Computed values

formula; case; method; remark; result
bare amorphous InGaZnO4; "surface Zn atom (bonded to 2 O, and to C of the adsorbate; 2.9 Å below the adsorbate-free surface's top heavy atom) beside intact adsorbed hexafluorobutadiene, coverage 0.86 per nm²"; PBEsol ΔSCF on r²SCAN+rVV10 geometries; "its lab check passed, but had no case like this; one small patch, and a learned potential made the glass; its calibration, in a metal, may not carry over; a bond of the surface opens"; BE(Zn 2p3/2) relative to E_vac of the surface prior to adsorption (single-line experimental calibration) 1027.44 eV
hydroxylated wz-ZnO(0001) (5.6 μ-OH nm⁻²); "surface Zn atom (bonded to 4 O; 1.4 Å below the surface's top heavy atom; one of 6 alike)"; r²SCAN ΔSCF on r²SCAN+rVV10 geometries; "the slab has an unscreened polarization field; its calibration, in a metal, may not carry over"; Zn 2p3/2 ionization potential (IP, relative to vacuum, aligned to one experimental line) 1024.38 eV